the gas-phase reaction Co(Me-amd)2 → Co(Me-amd)(CH3) + CH3NCNCH3 (Me-amd: N,N'-dimethylacetamidinate) was studied in transition-state theory on PBE0-D3(BJ) with Lindemann falloff (remark: the same calculation in ωB97M-V missed its lab check on main-group rates; the saddle lies below the separated products; a ground state's spin is unsure; a bond opens before this saddle, over an unknown barrier), where its log10 of the upper limit to the rate constant in s⁻¹ at 300 °C in 100 Pa of N2 equals -6.8.